Calculated properties

crystal & space group & system & functional & remark & atomic volume [Å³ per atom] \\
\hline
C2Ge5Si5 & Pm & - & GFN1-xTB (tight binding) & doubtful: it relaxed to a cell whose proportions differ from the given one's by over 8% & 19.6 \\
Zr6FeTe2 & P-62m & uniaxial strain ε = +1.5% along [1-100] & GGA-PBEsol & - & 20.6 \\
SnGe & P63mc & - & GGA-PBE & - & 30.0 \\
Tl6SiGeF14 & Cmmm & - & PET-OMat-S (machine-learned potential) & - & 18.1 \\